Relaxed structures from a DFT study of CH2CCHCCH adsorbed on Al/Ir-terminated IrAl(110) precovered with 11.7 Al per nm²

They can include metastable forms and reference structures, such as a clean host or a free molecule. Learned potentials proposed many of the starting structures, and made any amorphous part.

A slab (Al44C5H4Ir32), relaxed in rev-vdW-DF2 with the first 32 atoms held:
85
Lattice="10.4141 0 0 -3.4714 9.8185 0 0 0 25" pbc="T T F"
Ir 0.868 1.227 6
Al 3.471 1.227 6
Ir 6.075 1.227 6
Al 8.678 1.227 6
Al 0 3.682 6
Ir 2.603 3.682 6
Al 5.207 3.682 6
Ir 7.81 3.682 6
Ir -0.868 6.136 6
Al 1.736 6.136 6
Ir 4.339 6.136 6
Al 6.943 6.136 6
Al -1.736 8.591 6
Ir 0.868 8.591 6
Al 3.471 8.591 6
Ir 6.075 8.591 6
Al 0 0 8.126
Ir 2.603 0 8.126
Al 5.207 0 8.126
Ir 7.81 0 8.126
Ir -0.868 2.455 8.126
Al 1.736 2.455 8.126
Ir 4.339 2.455 8.126
Al 6.943 2.455 8.126
Al -1.736 4.909 8.126
Ir 0.868 4.909 8.126
Al 3.471 4.909 8.126
Ir 6.075 4.909 8.126
Ir -2.603 7.364 8.126
Al 0 7.364 8.126
Ir 2.603 7.364 8.126
Al 5.207 7.364 8.126
Ir 0.879 1.223 10.244
Al 3.483 1.239 10.247
Al 0.002 3.674 10.236
Ir 2.61 3.679 10.245
Al 5.208 3.692 10.247
Ir 7.822 3.675 10.238
Ir -0.874 6.137 10.231
Al 1.73 6.13 10.239
Al 6.939 6.15 10.24
Al -1.736 8.592 10.242
Ir 0.864 8.593 10.238
Ir 6.08 1.225 10.262
Al 8.67 1.213 10.275
Ir 4.331 6.143 10.255
Al 3.468 8.587 10.281
Ir 6.053 8.596 10.26
Ir 2.629 0.033 12.404
Ir -0.84 2.446 12.414
Al 1.758 2.47 12.43
Ir 4.362 2.47 12.407
Al 6.989 2.504 12.386
Ir 0.833 4.893 12.355
Ir 6.086 4.947 12.369
Al 8.651 4.934 12.405
Ir 2.558 7.307 12.406
Ir -2.579 7.393 12.375
Al -0.008 7.373 12.419
Al 1.727 9.776 12.399
Al 6.937 9.816 12.362
Ir 7.778 0.002 12.493
Al 3.47 4.891 12.466
Al 5.174 7.377 12.497
Al -1.842 8.734 14.429
Al 3.618 1.113 14.461
Al 8.898 1.246 14.514
Al 5.431 3.742 14.473
Al -0.239 3.802 14.474
Al 1.66 5.941 14.53
Al 6.806 6.197 14.507
Al 2.877 8.402 14.63
Al 6.273 1.191 14.822
Al -1.027 6.251 15.167
Al 5.299 8.213 15.367
C 0.692 0.166 15.704
Al 3.264 4.25 15.763
C 9.711 0.026 15.999
C 2.694 1.649 16.169
C 1.404 1.179 16.395
H 9.383 0.509 16.94
C 3.204 2.676 17.079
H 0.853 1.646 17.236
H 4.276 2.596 17.309
H 2.602 2.818 17.991

A slab (Al44C5H4Ir32), relaxed in rev-vdW-DF2 with the first 32 atoms held:
85
Lattice="10.4141 0 0 -3.4714 9.8185 0 0 0 25" pbc="T T F"
Ir 0.868 1.227 6
Al 3.471 1.227 6
Ir 6.075 1.227 6
Al 8.678 1.227 6
Al 0 3.682 6
Ir 2.603 3.682 6
Al 5.207 3.682 6
Ir 7.81 3.682 6
Ir -0.868 6.136 6
Al 1.736 6.136 6
Ir 4.339 6.136 6
Al 6.943 6.136 6
Al -1.736 8.591 6
Ir 0.868 8.591 6
Al 3.471 8.591 6
Ir 6.075 8.591 6
Al 0 0 8.126
Ir 2.603 0 8.126
Al 5.207 0 8.126
Ir 7.81 0 8.126
Ir -0.868 2.455 8.126
Al 1.736 2.455 8.126
Ir 4.339 2.455 8.126
Al 6.943 2.455 8.126
Al -1.736 4.909 8.126
Ir 0.868 4.909 8.126
Al 3.471 4.909 8.126
Ir 6.075 4.909 8.126
Ir -2.603 7.364 8.126
Al 0 7.364 8.126
Ir 2.603 7.364 8.126
Al 5.207 7.364 8.126
Al 3.476 1.233 10.24
Ir 6.08 1.227 10.231
Al 8.682 1.214 10.239
Al -0.001 3.672 10.247
Ir 2.596 3.685 10.244
Al 5.204 3.689 10.236
Ir 7.798 3.689 10.237
Al 1.723 6.125 10.248
Ir 4.328 6.141 10.244
Ir 0.871 8.588 10.238
Al 3.471 8.591 10.242
Ir 0.875 1.22 10.255
Ir -0.873 6.139 10.262
Al 6.951 6.151 10.276
Al -1.732 8.595 10.282
Ir 6.097 8.586 10.26
Ir 2.649 0.056 12.406
Al 6.969 2.429 12.406
Ir 9.534 2.417 12.368
Ir 4.373 2.47 12.356
Ir 0.844 4.894 12.408
Al 3.447 4.894 12.431
Ir 6.045 4.917 12.413
Al 8.631 4.859 12.383
Ir 2.577 7.331 12.405
Al 0.008 7.406 12.399
Al 5.212 7.366 12.362
Al 1.743 9.809 12.42
Ir 4.313 9.789 12.374
Al 1.736 2.472 12.466
Ir -2.571 7.361 12.497
Al -3.438 9.805 12.496
Al 3.575 8.451 14.429
Al 8.819 1.165 14.508
Al 3.546 1.426 14.532
Al -0.227 3.623 14.472
Al 5.447 3.56 14.474
Al 6.714 6.115 14.515
Al 1.587 6.252 14.462
Al -1.126 8.783 14.635
Al -1.073 6.177 14.812
Al 6.237 1.115 15.169
Al 6.859 8.962 15.355
C 4.512 7.204 15.706
Al 1.939 3.118 15.765
C 5.908 7.339 15.998
C 2.509 5.72 16.173
C 3.797 6.194 16.402
H 6.236 6.856 16.94
C 2.003 4.69 17.082
H 4.347 5.728 17.244
H 0.931 4.766 17.314
H 2.606 4.548 17.993

A slab (Al44C5H4Ir32), relaxed in rev-vdW-DF2 with the first 32 atoms held:
85
Lattice="10.4141 0 0 -3.4714 9.8185 0 0 0 25" pbc="T T F"
Ir 0.868 1.227 6
Al 3.471 1.227 6
Ir 6.075 1.227 6
Al 8.678 1.227 6
Al 0 3.682 6
Ir 2.603 3.682 6
Al 5.207 3.682 6
Ir 7.81 3.682 6
Ir -0.868 6.136 6
Al 1.736 6.136 6
Ir 4.339 6.136 6
Al 6.943 6.136 6
Al -1.736 8.591 6
Ir 0.868 8.591 6
Al 3.471 8.591 6
Ir 6.075 8.591 6
Al 0 0 8.126
Ir 2.603 0 8.126
Al 5.207 0 8.126
Ir 7.81 0 8.126
Ir -0.868 2.455 8.126
Al 1.736 2.455 8.126
Ir 4.339 2.455 8.126
Al 6.943 2.455 8.126
Al -1.736 4.909 8.126
Ir 0.868 4.909 8.126
Al 3.471 4.909 8.126
Ir 6.075 4.909 8.126
Ir -2.603 7.364 8.126
Al 0 7.364 8.126
Ir 2.603 7.364 8.126
Al 5.207 7.364 8.126
Ir 0.877 1.222 10.22
Al 8.664 1.207 10.245
Al -0.003 3.695 10.25
Ir 7.79 3.691 10.214
Ir -0.864 6.136 10.24
Ir 4.346 6.136 10.226
Ir 0.871 8.6 10.239
Ir 6.08 8.586 10.242
Al 3.466 1.237 10.304
Ir 6.048 1.232 10.262
Ir 2.6 3.69 10.256
Al 5.189 3.682 10.286
Al 1.736 6.129 10.273
Al 6.949 6.141 10.261
Al -1.728 8.607 10.275
Al 3.477 8.595 10.286
Al 6.946 2.449 12.312
Ir 9.507 2.466 12.3
Al 0.017 7.384 12.323
Al -0.004 0.015 12.391
Al 1.668 2.425 12.355
Ir 6.103 4.944 12.413
Al 8.669 4.913 12.428
Al 3.485 4.986 12.407
Ir 2.589 7.343 12.399
Ir -2.585 7.368 12.418
Al 5.176 7.367 12.382
Al 1.74 9.8 12.394
Ir 4.363 9.806 12.441
Ir 2.585 0.041 12.482
Ir 4.258 2.573 12.546
Ir 0.846 4.881 12.488
Al 5.825 3.336 14.479
Al 0.115 3.396 14.493
Al 6.641 6.402 14.473
Al -1.259 8.136 14.548
Al 3.979 0.863 14.628
Al 8.396 1.919 14.569
Al 2.844 3.306 14.697
Al 0.778 6.274 14.651
Al 3.472 7.298 14.738
Al 5.566 9.016 14.798
Al 6.499 0.13 14.85
Al 1.317 0.882 14.86
C 3.223 4.968 15.832
C 5.67 4.605 16.015
C 2.264 6.015 15.952
H 7.846 4.821 16.133
C 6.892 5.359 16.264
C 4.468 5.104 16.512
H 2.324 6.61 16.885
H 6.901 6.026 17.139
H 4.526 5.9 17.28

A slab (Al44C5H4Ir32), relaxed in rev-vdW-DF2 with the first 32 atoms held:
85
Lattice="10.4141 0 0 -3.4714 9.8185 0 0 0 25" pbc="T T F"
Ir 0.868 1.227 6
Al 3.471 1.227 6
Ir 6.075 1.227 6
Al 8.678 1.227 6
Al 0 3.682 6
Ir 2.603 3.682 6
Al 5.207 3.682 6
Ir 7.81 3.682 6
Ir -0.868 6.136 6
Al 1.736 6.136 6
Ir 4.339 6.136 6
Al 6.943 6.136 6
Al -1.736 8.591 6
Ir 0.868 8.591 6
Al 3.471 8.591 6
Ir 6.075 8.591 6
Al 0 0 8.126
Ir 2.603 0 8.126
Al 5.207 0 8.126
Ir 7.81 0 8.126
Ir -0.868 2.455 8.126
Al 1.736 2.455 8.126
Ir 4.339 2.455 8.126
Al 6.943 2.455 8.126
Al -1.736 4.909 8.126
Ir 0.868 4.909 8.126
Al 3.471 4.909 8.126
Ir 6.075 4.909 8.126
Ir -2.603 7.364 8.126
Al 0 7.364 8.126
Ir 2.603 7.364 8.126
Al 5.207 7.364 8.126
Al 3.465 1.224 10.237
Ir 6.086 1.214 10.237
Al 8.692 1.234 10.224
Al 0.006 3.693 10.232
Ir 2.597 3.69 10.247
Al 5.199 3.679 10.246
Ir 7.81 3.686 10.25
Al 1.738 6.145 10.245
Al 3.473 8.585 10.238
Ir 6.077 8.589 10.248
Ir 0.867 1.225 10.259
Ir -0.88 6.146 10.255
Ir 4.341 6.135 10.269
Al 6.941 6.132 10.262
Al -1.741 8.582 10.257
Ir 0.87 8.587 10.262
Al 6.904 2.448 12.349
Ir 4.281 2.452 12.347
Al 5.2 0.036 12.414
Ir 7.836 0.027 12.363
Al 1.727 2.443 12.446
Ir -0.84 2.483 12.395
Ir 0.869 4.939 12.363
Al 8.671 4.885 12.437
Ir 7.814 7.321 12.43
Ir 2.624 7.387 12.449
Al 5.237 7.368 12.395
Ir -0.879 9.799 12.42
Al 6.948 9.789 12.441
Al 3.482 4.916 12.464
Ir 6.057 4.877 12.457
Al 0.021 7.384 12.452
Al 8.581 1.393 14.328
Al 3.506 8.684 14.369
Al 3.505 1.121 14.495
Al 5.373 3.423 14.491
Al 0.074 3.664 14.483
Al 1.817 6.111 14.504
Al 6.885 6.066 14.505
Al -1.721 8.633 14.524
Al 2.689 3.651 15.107
Al -0.784 6.128 15.063
Al 5.804 1.086 15.753
Al 6.672 9.341 15.984
C 8.625 0.802 16.206
C 5.819 6.418 16.241
C 5.428 7.836 16.215
C 3.891 9.81 16.344
H 4.986 5.699 16.351
C 4.122 8.36 16.39
H 3.269 7.711 16.666
H 8.649 1.736 16.788
H 6.566 6.216 17.026

A slab (Al44Ir32), relaxed in rev-vdW-DF2 with the first 32 atoms held:
76
Lattice="10.4141 0 0 -3.4714 9.8185 0 0 0 25" pbc="T T F"
Ir 0.868 1.227 6
Al 3.471 1.227 6
Ir 6.075 1.227 6
Al 8.678 1.227 6
Al 0 3.682 6
Ir 2.603 3.682 6
Al 5.207 3.682 6
Ir 7.81 3.682 6
Ir -0.868 6.136 6
Al 1.736 6.136 6
Ir 4.339 6.136 6
Al 6.943 6.136 6
Al -1.736 8.591 6
Ir 0.868 8.591 6
Al 3.471 8.591 6
Ir 6.075 8.591 6
Al 0 0 8.126
Ir 2.603 0 8.126
Al 5.207 0 8.126
Ir 7.81 0 8.126
Ir -0.868 2.455 8.126
Al 1.736 2.455 8.126
Ir 4.339 2.455 8.126
Al 6.943 2.455 8.126
Al -1.736 4.909 8.126
Ir 0.868 4.909 8.126
Al 3.471 4.909 8.126
Ir 6.075 4.909 8.126
Ir -2.603 7.364 8.126
Al 0 7.364 8.126
Ir 2.603 7.364 8.126
Al 5.207 7.364 8.126
Ir 0.868 1.227 10.249
Al 3.472 1.227 10.246
Ir 6.075 1.227 10.243
Al 8.678 1.226 10.247
Al 0 3.681 10.247
Ir 2.604 3.681 10.242
Al 5.207 3.681 10.246
Ir 7.811 3.681 10.248
Ir -0.868 6.136 10.243
Al 1.736 6.136 10.247
Ir 4.339 6.136 10.249
Al 6.943 6.136 10.247
Al -1.736 8.59 10.247
Ir 0.868 8.59 10.248
Al 3.472 8.591 10.247
Ir 6.075 8.591 10.243
Al 0.002 0.001 12.442
Ir -0.868 2.454 12.399
Al 1.735 2.452 12.441
Ir 4.339 2.454 12.361
Al 6.944 2.455 12.441
Ir 0.868 4.908 12.362
Al 3.473 4.91 12.441
Ir 6.075 4.908 12.4
Al 8.677 4.906 12.442
Ir -2.603 7.363 12.363
Al 0.001 7.365 12.441
Ir 2.604 7.362 12.4
Al 5.206 7.361 12.441
Ir -0.867 9.817 12.399
Al 1.735 9.816 12.441
Ir 4.34 9.817 12.362
Al 3.437 1.179 14.505
Al 8.713 1.274 14.505
Al -0.032 3.631 14.505
Al 5.24 3.728 14.505
Al 6.909 6.087 14.505
Al 1.771 6.181 14.505
Al 3.437 8.542 14.505
Al -1.701 8.638 14.505
Al 6.075 1.226 15.09
Al 2.604 3.68 15.094
Al -0.867 6.134 15.09
Al 6.075 8.59 15.09
